First-principles data

Compound  Space group  Case  Theory  Remark  Result
tetragonal Ti₂Cu₂WRu₃  P4mm  constrained to the Ta₂Ti₂WRu₃ lattice  DFT-r2SCAN  -  mean density of states in a window of roughly ±0.2 eV centred on EF 0.655 states/eV per atom; Voigt–Reuss–Hill shear modulus 59.87 GPa; VRH Young's modulus 145.7 GPa; elastic constant C11 163.0 GPa; elastic constant C13 65.62 GPa; elastic constant C33 119.9 GPa
tetragonal Ti₄WCu₃  P4/mmm  -  mBEEF  -  magnetization M 0.32 μB per atom
trigonal Ta₃CrAl₂C₂  P3m1  -  SOGGA  -  cell volume per atom 13.3 Å³/atom
tetragonal InAu₂Sb  P4/mmm  +0.5% [100] uniaxial strain  DFT-r2SCAN  doubtful: the k-mesh, or the interpolation on it, may be too coarse  E(ε) − E(0) 0.086 meV atom⁻¹; uniaxial stress (tension positive) 0.206 GPa
monoclinic NaCrHfTe₄  Cm  FM  DFT-PBEsol  -  cell volume per atom 29.6 Å³/atom
tetragonal Ru₃Ag₂NiAl₂  P4/mmm  constrained to the Ru₃Ir₂NiAl₂ lattice  DFT-PBEsol  -  mean NN distance 2.565 Å; mean Ag-site bond distance (CN = 12) 2.749 Å
tetragonal WFeIr₂  P4/mmm  -  DFT (LDA)  -  enthalpy of formation -0.27 eV per atom
Sc4SbTe4  C2/m  -1% uniaxial strain along [001]  DFT-HSE06  -  calculated energy band gap 0.00 eV